Simulation summary

amorphous phase of In-Ga-Zn-O with 4:1:1 cation stoichiometry, H atom (of a hydroxyl; nearest O at 0.980 and 2.68 Å; its O has In at 2.18 Å (which has 6 O), In at 2.21 Å (6 O)) at interstitial H (charge -1; as a hydroxyl; nearest metals In at 2.3 Å, Zn at 2.4 Å, In at 2.6 Å, In at 2.7 Å and In at 3.4 Å) by HSE06 on r2SCAN geometries (remark: such values missed their lab check, which had only other elements; a learned potential made the glass; it may ionize in a larger cell; metals trap two of the electrons, and in HSE06 such forms are almost never as stable as charge +1; includes a lasting rearrangement of the glass) -> quadrupole coupling C_Q of ²H 0.259 MHz, field-gradient asymmetry η 0.04
Ge–Si bond cleavage in Ge(SiH$_{3}$)$_{3}$-SiH$_{3}$ (a cluster model of SiGe) by OH⁻ in aqueous solution, 3 further explicit waters, etchant at 1 mol/L, direct path with no adduct by PBE0-D3(BJ)/SMD//B3LYP-D4 (remark: this method missed its lab check; ωB97M-V's barriers for Ge and SiGe are far above those from measured etch rates) -> Gibbs energy barrier at 25 °C (largest rise from the reactants or any minimum reached first) 130.7 kJ/mol, log10 of the Eyring rate per bond in s⁻¹ (25 °C, 1 mol/L of etchant) -10.1
amorphous phase of In-Ga-Zn-O with 1:1:4 cation stoichiometry, Zn atom (bonded to 4 O; to 5 O without the defect; 2.37 Å from the defect) at an O vacancy holding one H (charge -1; as H on metal; the missing O was bonded to 1 In, 1 Ga and 2 Zn; nearest metals Zn at 1.6 Å, In at 1.6 Å, Zn at 2.1 Å, Zn at 2.4 Å and Ga at 2.9 Å) by HSE06 on r2SCAN geometries (remark: such values missed their lab check; a learned potential made the glass; it may ionize in a larger cell; metals trap two of the electrons, and in HSE06 such forms are almost never as stable as charge +1) -> quadrupole coupling C_Q of ⁶⁷Zn 20.8 MHz
C (Fd-3m), interstitial Ag, in the lowest form on its migration path by PBEsol (remark: a rival form or path lies close; the same calculation in r2SCAN missed its lab check) -> lowest principal value of the elastic dipole (positive if it expands the crystal) (charge 0) 45.9 eV, middle principal value of the elastic dipole (positive if it expands the crystal) (charge 0) 51.0 eV, highest principal value of the elastic dipole (positive if it expands the crystal) (charge 0) 97.2 eV
gaseous TiOBr, name: bromooxotitanium by ωB97X-D3(BJ) -> zero-point energy 0.092 eV
O vacancy near the interface of monoclinic HfO$_{2}$(001) on amorphous SiO$_{2}$, 0.6 Å into the amorphous SiO2 from interface 1, total charge 0, reaction: the O vacancy + H2 → 2 H on its cations by HISS (remark: one path at one site in one model; a lower spin state wasn't relaxed; not checked against measurements) -> energy of the transition state relative to the neutral site alone and H2 in the gas 2.28 eV
gas-phase oxidative addition CoCp(CO) + NH3 → CoH(NH2)Cp(CO) by transition-state theory with Eckart tunneling on ωB97M-V//ωB97X-D3(BJ) (remark: this method missed its lab check on rates; needs a change of spin, so may be far slower; may be far slower at low pressure) -> log10 of the reaction probability per collision (100 °C, singlet path, high-pressure limit) -20.2, log10 of the reaction probability per collision (200 °C, singlet path, high-pressure limit) -17.0, log10 of the reaction probability per collision (300 °C, singlet path, high-pressure limit) -14.9, log10 of the reaction probability per collision (400 °C, singlet path, high-pressure limit) -13.5
Sb ad-cluster of 5 atoms on Ru(0001), lowest form found, unreacted with the surface by PBEsol (remark: the same calculation in r2SCAN+rVV10 missed its lab check) -> binding energy per atom against isolated adatoms (positive if bound) 0.04 eV, binding energy per atom against free atoms (positive if bound) 4.94 eV, energy to split into adsorbed clusters of 3 and 2 atoms -0.12 eV